{"compound": "gas-phase ion-pair formation e⁻ + GeMe2F → GeMe2⁺ + F⁻ + e⁻", "method": "B2GP-PLYP-D3(BJ)//ωB97X-D3(BJ)", "remark": "not checked against measurements", "0 K thermochemical limit for the reaction [eV]": 8.83}
{"compound": "dissociative electron attachment to gas-phase HfH₂Cl yielding Cl⁻ and HfH₂", "method": "PBE0-D3(BJ)//ωB97X-D3(BJ)", "remark": "not checked against measurements", "0 K thermochemical limit for the reaction [eV]": 1.92}